{"formula": "monoclinic ordered W0.5Mo0.5STe", "sg": "#10", "case": "two-dimensional (2D) nanosheet, 2-layer slab", "xc": "r2SCAN+D3(BJ)", "energy of cleavage [J m-2]": 0.46}
{"formula": "TiVMo2N4", "sg": "P-6m2", "case": "(11-20) surface, 5.6 Å film", "xc": "GGA-PBEsol", "calculated bandgap [eV]": 0.00}
{"formula": "orthorhombic ScPdSi", "sg": "#62", "case": "Sn dopant on a Si site, site fraction 1/8", "xc": "MACE-MPA-0 (machine-learned potential)", "energy of substitution [eV]": 0.84}
{"formula": "hexagonal Co4PtNi", "sg": "#191", "case": "(11-20) surface plane, 6.0 Å slab", "xc": "HSE", "remark": "doubtful: the cells may be in different spin or electronic states, so their differences needn't come from the stated change", "total magnetic moment per atom [μ_B/atom]": 1.55}
{"formula": "Ag5Cu3", "sg": "R3m", "xc": "GGA-PBEsol", "volume [Å³ per atom]": 14.8}
{"formula": "tetragonal Pd5AuAs", "sg": "#123", "case": "In dopant on a Pd site (11-fold site), site fraction 1/20", "xc": "r2SCAN+SOC", "remark": "doubtful: it includes the strain energy of another functional's geometry", "energy of substitution [eV]": -0.17}
{"formula": "orthorhombic Lu2TiO5", "sg": "#63", "case": "(001) surface plane, 15.4 Å slab", "xc": "vdW-DF", "remark": "doubtful: it includes the strain energy of another functional's geometry", "E_surf [J m-2]": 1.38}
{"formula": "TaMoC2", "sg": "P-6", "case": "neutral Mo vacancy (3-fold site), 36-atom cell, from the pure elements", "xc": "SG4", "energy of formation [eV]": 4.47}